Calculated properties

monoclinic Ag2KSb2 (C2/m) by r2SCAN+rVV10 -> unscreened plasma energy of free electrons 3.77 eV, least unscreened plasma energy over polarisations 3.20 eV, lowest plasmon 11.18 eV, sunlight absorbed by an opaque piece 59 %, daylight through a 10 nm film 32 %, width of hyperbolic range 0.00 eV